Computed values

Calculations on an O atom (bonded to 2 In and 1 Zn; 3.99 Å from the defect) at interstitial H (charge +1; as a hydroxyl; nearest metals Ga at 2.3 Å, Zn at 2.6 Å, Zn at 2.8 Å, Ga at 3.3 Å and In at 3.5 Å) in low-density amorphous structure of InGaZnO$_{4}$ at 5.24 grams per cubic centimetre with r2SCAN (remark: such values missed their lab check; a learned potential made the glass) yield a ¹⁷O NMR quadrupolar coupling parameter C_Q of 5.07 MHz and a quadrupolar asymmetry of 0.45.